Calculated properties

ordered Ga0.5Al0.5N (space group P3m1), +1% biaxial strain in the (0001) plane
functional: GLLB-SC
harmonic average of the effective mass of holes over crystal directions: 0.598 mₑ

β-Zn2V2O7 (space group C2/m)
functional: GW (G0W0 from PBE)
calculated smallest direct gap: 3.889 eV